Simulation summary

## CsK4GaO4 (Pbca)
r2SCAN results
electrons per atom (filled shells, Cs 5p): 5.9
band centre from the valence band top (filled shells, Cs 5p): -7.99 eV
electrons per atom (filled shells, K 3p): 6.0
band centre from the valence band top (filled shells, K 3p): -12.80 eV
electrons per atom (filled shells, Ga 4s): 0.8
band centre from the valence band top (filled shells, Ga 4s): -7.13 eV

## Bi2SnSr2 (P4/mbm, No. 127)
r2SCAN+rVV10 results
electrons per atom (filled shells, Sn 5s): 1.8
band centre from the Fermi level (filled shells, Sn 5s): -6.82 eV
electrons per atom (filled shells, Sn 5p): 2.9
band centre from the Fermi level (filled shells, Sn 5p): -2.17 eV
electrons per atom (filled shells, Bi 6s): 1.8
band centre from the Fermi level (filled shells, Bi 6s): -11.22 eV

## SrGa2B2O7 (Cmcm)
r2SCAN results
electrons per atom (filled shells, O 2p): 5.0
band centre from the valence band top (filled shells, O 2p): -2.26 eV

## Ba2AgAu6Bi (C2/m)
r2SCAN results
electrons per atom (filled shells, Bi 6s): 1.9
band centre from the Fermi level (filled shells, Bi 6s): -11.01 eV
electrons per atom (filled shells, Bi 6p): 3.9
band centre from the Fermi level (filled shells, Bi 6p): -2.86 eV

## Zr3Pd4Ge2Si2 (Immm)
r2SCAN results
electrons per atom (filled shells, Zr 4d): 3.0
band centre from the Fermi level (filled shells, Zr 4d): -2.66 eV
electrons per atom (filled shells, Pd 4d): 9.2
band centre from the Fermi level (filled shells, Pd 4d): -4.30 eV
electrons per atom (filled shells, Ge 4s): 1.3
band centre from the Fermi level (filled shells, Ge 4s): -9.54 eV

## FeSr2N2 (C2/m, No. 12)
r2SCAN results
electrons per atom (filled shells, Fe 3d): 6.4
band centre from the valence band top (filled shells, Fe 3d): -3.02 eV
electrons per atom (filled shells, N 2p): 4.6
band centre from the valence band top (filled shells, N 2p): -2.90 eV

## CoMnSi2 (P4/mmm, No. 123)
r2SCAN results
electrons per atom (filled shells, Mn 3d): 6.3
band centre from the Fermi level (filled shells, Mn 3d): -2.13 eV
electrons per atom (filled shells, Co 3d): 8.1
band centre from the Fermi level (filled shells, Co 3d): -2.69 eV
electrons per atom (filled shells, Si 3p): 2.8
band centre from the Fermi level (filled shells, Si 3p): -5.83 eV

## HfTeS4 (C2/m, No. 12)
r2SCAN+rVV10 results
electrons per atom (filled shells, Hf 5d): 2.6
electrons per atom (filled shells, Te 5s): 2.0
band centre from the valence band top (filled shells, Te 5s): -11.54 eV
electrons per atom (filled shells, Te 5p): 2.9
electrons per atom (filled shells, S 3p): 4.6
band centre from the valence band top (filled shells, S 3p): -2.97 eV

## C7H6ClNO4S (P-1, No. 2)
r2SCAN+rVV10 results
electrons per atom (filled shells, N 2p): 2.0
band centre from the valence band top (filled shells, N 2p): -7.40 eV
electrons per atom (filled shells, S 3p): 1.7
band centre from the valence band top (filled shells, S 3p): -6.20 eV
electrons per atom (filled shells, Cl 3p): 5.0
band centre from the valence band top (filled shells, Cl 3p): -2.45 eV

## GaIr2Zr2 (Immm, No. 71)
r2SCAN results
electrons per atom (filled shells, Ga 4p): 2.4
band centre from the Fermi level (filled shells, Ga 4p): -3.61 eV

## Ni4Sr2GeSi (P-3m1, No. 164)
r2SCAN results
electrons per atom (filled shells, Si 3p): 3.5
band centre from the Fermi level (filled shells, Si 3p): -3.39 eV

## HfAu2Te3 (C2/m, No. 12)
r2SCAN+rVV10 results
electrons per atom (filled shells, Au 5d): 9.7
band centre from the valence band top (filled shells, Au 5d): -4.65 eV
electrons per atom (filled shells, Hf 5d): 2.9
band centre from the valence band top (filled shells, Hf 5d): -3.15 eV
electrons per atom (filled shells, Te 5s): 1.8
band centre from the valence band top (filled shells, Te 5s): -11.69 eV

## Gd2Si2O7 (P21/c, No. 14)
r2SCAN results
electrons per atom (filled shells, O 2p): 5.1
band centre from the valence band top (filled shells, O 2p): -2.19 eV

## Zn3CuMg2 (R-3m, No. 166)
r2SCAN results
electrons per atom (filled shells, Cu 3d): 9.8
band centre from the Fermi level (filled shells, Cu 3d): -3.53 eV
electrons per atom (filled shells, Zn 3d): 10
band centre from the Fermi level (filled shells, Zn 3d): -7.88 eV

## Ag2GaSn (P4/mmm)
r2SCAN results
electrons per atom (filled shells, Ag 4d): 9.8
band centre from the Fermi level (filled shells, Ag 4d): -5.16 eV
electrons per atom (filled shells, Ga 4s): 1.4
band centre from the Fermi level (filled shells, Ga 4s): -5.83 eV
electrons per atom (filled shells, Ga 4p): 2.3
band centre from the Fermi level (filled shells, Ga 4p): -3.79 eV

## C10H9ClN4S (P-1, No. 2)
r2SCAN+rVV10 results
electrons per atom (filled shells, C 2p): 2.7
band centre from the valence band top (filled shells, C 2p): -5.49 eV
electrons per atom (filled shells, H 1s): 0.6
band centre from the valence band top (filled shells, H 1s): -6.27 eV
electrons per atom (filled shells, N 2p): 3.1
band centre from the valence band top (filled shells, N 2p): -5.37 eV

## Sn3La5I (P63/mcm, No. 193)
r2SCAN results
electrons per atom (filled shells, La 5d): 2.1
band centre from the Fermi level (filled shells, La 5d): -1.79 eV
electrons per atom (filled shells, La 4f): 0.1
band centre from the Fermi level (filled shells, La 4f): -1.23 eV
electrons per atom (filled shells, Sn 5s): 1.4
band centre from the Fermi level (filled shells, Sn 5s): -6.83 eV

## K2IrCl5·H2O (Pnma, No. 62)
r2SCAN results
electrons per atom (filled shells, H 1s): 0.4
band centre from the valence band top (filled shells, H 1s): -8.96 eV
electrons per atom (filled shells, Cl 3p): 5.5
band centre from the valence band top (filled shells, Cl 3p): -2.93 eV

## CrInBaF6 (P3m1, No. 156)
r2SCAN+U results
electrons per atom (filled shells, Cr 3d): 3.9
band centre from the valence band top (filled shells, Cr 3d): -3.03 eV
electrons per atom (filled shells, F 2p): 5.7
band centre from the valence band top (filled shells, F 2p): -4.53 eV

## Hf3Ru4Zn (P4/mmm)
r2SCAN results
electrons per atom (filled shells, Hf 5d): 2.9
band centre from the Fermi level (filled shells, Hf 5d): -2.58 eV
electrons per atom (filled shells, Ru 4d): 7.5
band centre from the Fermi level (filled shells, Ru 4d): -2.17 eV
electrons per atom (filled shells, Zn 3d): 9.9
band centre from the Fermi level (filled shells, Zn 3d): -6.80 eV

## Ba3In2O6 (I4/mmm)
r2SCAN results
electrons per atom (filled shells, O 2p): 5.2
band centre from the valence band top (filled shells, O 2p): -1.48 eV

## NpU2Cs3Se9 (P-3m1, No. 164)
r2SCAN+rVV10 results
electrons per atom (filled shells, Cs 5p): 6.0
band centre from the Fermi level (filled shells, Cs 5p): -7.63 eV
electrons per atom (filled shells, U 6d): 2.7
electrons per atom (filled shells, U 5f): 2.9
band centre from the Fermi level (filled shells, U 5f): -0.91 eV
electrons per atom (filled shells, Np 6d): 2.5

## Sc8Te (P-62m, No. 189)
r2SCAN results
electrons per atom (filled shells, Sc 3d): 1.9
band centre from the Fermi level (filled shells, Sc 3d): -0.91 eV
electrons per atom (filled shells, Te 5s): 1.7
band centre from the Fermi level (filled shells, Te 5s): -12.71 eV
electrons per atom (filled shells, Te 5p): 4.6
band centre from the Fermi level (filled shells, Te 5p): -4.49 eV

## Pd3NiCs2F12 (C2/m, No. 12)
r2SCAN+U results
electrons per atom (filled shells, Cs 5p): 6.0
band centre from the valence band top (filled shells, Cs 5p): -6.98 eV
electrons per atom (filled shells, Ni 3d): 8.1
band centre from the valence band top (filled shells, Ni 3d): -2.91 eV
electrons per atom (filled shells, Pd 4d): 8.0
band centre from the valence band top (filled shells, Pd 4d): -2.83 eV

## C18H9BBrF2N3 (P-1, No. 2)
r2SCAN+rVV10 results
electrons per atom (filled shells, C 2p): 2.6
band centre from the valence band top (filled shells, C 2p): -5.40 eV
electrons per atom (filled shells, H 1s): 0.6
band centre from the valence band top (filled shells, H 1s): -6.33 eV
electrons per atom (filled shells, B 2p): 1.0
band centre from the valence band top (filled shells, B 2p): -7.38 eV

## Li3CeBi2Se6 (C2/m)
r2SCAN results
electrons per atom (filled shells, Ce 5d): 1.7
electrons per atom (filled shells, Ce 4f): 1.2
band centre from the valence band top (filled shells, Ce 4f): -0.24 eV
electrons per atom (filled shells, Bi 6s): 2.0
band centre from the valence band top (filled shells, Bi 6s): -10.95 eV
electrons per atom (filled shells, Bi 6p): 2.2

## Ga7InAs8 (F-43m, No. 216)
r2SCAN results
electrons per atom (filled shells, In 5s): 1.0
band centre from the valence band top (filled shells, In 5s): -6.00 eV
electrons per atom (filled shells, In 5p): 1.7
electrons per atom (filled shells, Ga 4s): 1.1
band centre from the valence band top (filled shells, Ga 4s): -6.96 eV
electrons per atom (filled shells, Ga 4p): 1.8

## Rh2HfAl (Fm-3m)
r2SCAN results
electrons per atom (filled shells, Rh 4d): 8.3
band centre from the Fermi level (filled shells, Rh 4d): -3.48 eV
electrons per atom (filled shells, Hf 5d): 2.9
band centre from the Fermi level (filled shells, Hf 5d): -3.72 eV
electrons per atom (filled shells, Al 3p): 2.2
band centre from the Fermi level (filled shells, Al 3p): -3.99 eV

## CuBiLaBaO5 (P4mm, No. 99)
r2SCAN+U results
electrons per atom (filled shells, Bi 6s): 1.7
band centre from the valence band top (filled shells, Bi 6s): -8.74 eV
electrons per atom (filled shells, Bi 6p): 1.4
band centre from the valence band top (filled shells, Bi 6p): -4.30 eV
electrons per atom (filled shells, Cu 3d): 9.2
band centre from the valence band top (filled shells, Cu 3d): -4.22 eV

## Sn5Ga2In12 (C2/m, No. 12)
r2SCAN results
electrons per atom (filled shells, Ga 4p): 2.1
band centre from the Fermi level (filled shells, Ga 4p): -3.97 eV
electrons per atom (filled shells, Sn 5s): 1.5
band centre from the Fermi level (filled shells, Sn 5s): -6.65 eV
electrons per atom (filled shells, Sn 5p): 2.4
band centre from the Fermi level (filled shells, Sn 5p): -2.95 eV

## NbNi8RhAl2 (P4/mmm)
r2SCAN results
electrons per atom (filled shells, Al 3p): 2.4
band centre from the Fermi level (filled shells, Al 3p): -4.29 eV

## Ga2IrRhCa (I-4m2, No. 119)
r2SCAN results
electrons per atom (filled shells, Rh 4d): 8.5
band centre from the Fermi level (filled shells, Rh 4d): -2.34 eV
electrons per atom (filled shells, Ir 5d): 8.2
band centre from the Fermi level (filled shells, Ir 5d): -2.56 eV
electrons per atom (filled shells, Ga 4s): 1.2
band centre from the Fermi level (filled shells, Ga 4s): -7.04 eV